Calculated properties

Calculations on a Ba-on-Sr substitution in Sr2IrPt3Ge4 (C222, orthorhombic) (site fraction 1/6) with GGA-PBEsol yield a density of states within about 0.4 eV of the Fermi energy of 0.463 states/eV per atom. With M08-SO, we obtain for Ga2Al3BN6 (R3, rhombohedral) a computed width of the largest electronic gap close to E_F of 7.634 eV and a computed gap between the highest occupied and lowest unoccupied levels of 7.634 eV. With r2SCAN meta-GGA, we obtain for CaZn (P63/mmc) a lattice parameter a of 4.377 Å and a c-axis length of 13.86 Å. Calculations on the (001) surface of NbNiAs (Pnma, orthorhombic) (thickness t = 10.8 Å) with SevenNet-l3i5 (machine-learned potential) yield a surface energy σ of 1.4 J/m². With GGA-PBEsol, we obtain for a Cl-on-S substitution in CaCu2GeS4 (I-42m, tetragonal) (site fraction 1/16) a substitutional energy of 0.5 eV. Calculations on the (100) surface of MoPd2 (Cmcm, orthorhombic) (thickness t = 4.1 Å) with r²SCAN+SOC yield a density of states within about 0.2 eV of the Fermi energy of 1.235 states/eV per atom. With HSE06 hybrid DFT, we obtain for the (001) surface of Ti2Co (I4/mmm, tetragonal) (thickness t = 9.5 Å) a density of states within about 0.2 eV of the Fermi energy of 0.472 states/eV per atom, a spin polarisation near the Fermi level of 61.19 % and a largest local spin magnetic moment μ_spin of 1.615 Bohr magnetons. With r2SCAN meta-GGA, we obtain for a neutral Sc vacancy in ScAgSe2 (P-421m) (32-atom cell, from the pure elements) a formation energy E_f of 6.2 eV. Calculations on the (110) surface of Ti3Mo2Co (P4/mmm) (8.7 Å film) with r2SCAN meta-GGA (remark: doubtful) yield a surface energy σ of 2.4 J/m². With GGA-PBEsol, we obtain for neutral Ga on the Pd site in Sc2Pd2Ga (Immm, orthorhombic) (30-atom supercell) a density of states within about 0.4 eV of the Fermi energy of 0.704 states/eV per atom. With HSE06 hybrid DFT, we obtain for the (010) surface of Zr5NbC6 (C2/m, monoclinic) (thickness t = 9.8 Å) a work function of 2.8 eV. Calculations on the (010) surface of CaRhZn (Pnma, orthorhombic) (thickness t = 6.6 Å) with r2SCAN meta-GGA yield an average nearest-neighbor distance ⟨d_NN⟩ of 2.623 Å, a film thickness (nucleus to nucleus) of 4.881 Å and a smallest interatomic separation of 2.417 Å. Calculations on a (100) surface slab of ScTe4 (approximately 13 Å thick) with r2SCAN meta-GGA yield an ionization potential of 5.3 eV. Calculations on the (11-20) surface of CoPt2Ni (R-3m, rhombohedral) (thickness t = 4.0 Å) with PBEsol+DMFT yield a maximum PM-phase persistent d-shell moment of 1.867 Bohr magnetons and a maximum instantaneous local moment of a d shell of 1.997 Bohr magnetons. Calculations on the (100) surface of PtAu (Cmmm, orthorhombic) (thickness t = 9.7 Å) with vdW-DF3-opt1 (remark: doubtful: it includes the strain energy of another functional's geometry) yield a surface energy σ of 2.1 J/m². With r2SCAN meta-GGA, we obtain for the (010) surface of LuYO4 (Cm, monoclinic) (thickness t = 9.1 Å) an EA of 1.2 eV.